First-principles data

## CoCr(BO<sub>3</sub>)<sub>2</sub> (R-3, no. 148), temp. 300 K
r2SCAN+U results
cubic forces at classical thermal displacements percent of harmonic: 12
four phonon percent of heat carrying phonons scattering: 2
tunnelling percent of conductivity: 1

## calcium thiogallate (Cccm, no. 66)
r2SCAN results
mean on site force constant (Ca): 48 N/m
mean on site force constant (Ga): 191 N/m
mean on site force constant (S): 138 N/m

## TiSnF<sub>6</sub> (C2/c, no. 15), n-type carriers
HSE06 + spin-orbit coupling results
remark: The electrons are so heavy that they may hop rather than move in bands, which the calculation assumes
Seebeck coefficient at 300 K (doping 1e+18 per cm³): -769 μV/K
Seebeck coefficient at 300 K (doping 1e+19 per cm³): -571 μV/K
Seebeck coefficient at 300 K (doping 1e+20 per cm³): -374 μV/K
Seebeck coefficient at 300 K (doping 1e+21 per cm³): -186 μV/K

## FeIr2 (Cmcm)
r2SCAN results
percent change of axes for 1 percent of volume (a): 0.31
percent change of axes for 1 percent of volume (b): 0.36
percent change of axes for 1 percent of volume (c): 0.33

## YAgMgTe<sub>3</sub> (P2<sub>1</sub>/m, no. 11)
r2SCAN + spin-orbit coupling results
remark: The undoped crystal's own electrons and holes change the coefficient by 10 μV/K or more up to 10¹⁸ per cm³ at 600 K and up to 10¹⁹ at 900 K, and the second set's often at heavier doping and lower temperature too. Those values, of which some even have their sign reversed, hang on the gap, and on giving electrons and holes the same relaxation time. r2SCAN usually makes a gap too narrow. HSE06 gives these bands a gap of 0.89 eV
undoped conductivity over relaxation time (best conducting, 300 K): 1.7e-05 ×10¹⁸ per Ω m s
undoped conductivity over relaxation time (best conducting, 600 K): 0.018 ×10¹⁸ per Ω m s
undoped conductivity over relaxation time (best conducting, 900 K): 0.25 ×10¹⁸ per Ω m s
undoped conductivity over relaxation time (second, 300 K): 1.7e-05 ×10¹⁸ per Ω m s
undoped conductivity over relaxation time (second, 600 K): 0.014 ×10¹⁸ per Ω m s
undoped conductivity over relaxation time (second, 900 K): 0.17 ×10¹⁸ per Ω m s

## Cu<sub>2</sub>ScF<sub>8</sub> (C2/m, no. 12)
r2SCAN results
remark: has imaginary modes; may be too low, without LO-TO splitting
highest phonon frequency: 635 cm-1

## BaBi<sub>2</sub>Mo<sub>4</sub>O<sub>16</sub> (C2/c, no. 15)
r2SCAN results
rms displacement at 298 K (Ba, a): 0.129 Å
rms displacement at 298 K (Ba, b): 0.100 Å
rms displacement at 298 K (Ba, c): 0.120 Å
rms displacement at 298 K (Bi, a): 0.098 Å
rms displacement at 298 K (Bi, b): 0.104 Å
rms displacement at 298 K (Bi, c): 0.104 Å

## Ti4SiN2 (Cmcm)
r2SCAN results
electron phonon coupling lambda: 0.40
three lowest branches share of lambda: 17 %
superconducting temperature: 0.59 K
superconducting temperature anisotropic: 0.68 K
superconducting temperature by McMillan's formula: 0.69 K
superconducting temperature by Allen and Dynes formula: 0.70 K